Compound; Symmetry; Method; Longitudinal acoustic velocity (polycrystalline average) [km s⁻¹]; Polycrystalline transverse sound velocity [km s⁻¹]; Debye temperature from elastic constants [K]; expt.
Cd1 Te1; -; PET-OMAD-S (machine-learned potential); 3.170; 1.514; 156.0; longitudinal speed of sound 3.08 km/s, transverse speed of sound 1.7 km/s (zincblende, 300 K), Debye temperature 162.7 K (single crystal, from elastic constants)
W; Im-3m; PET-OMat-S (machine-learned potential); 5.052; 2.740; 359.9; longitudinal speed of sound 5180 m/s (298 K, annealed), transverse speed of sound 2890 m/s, or 2.89 km/s (298 K, annealed), Debye temperature 310 K (bcc, 298 K)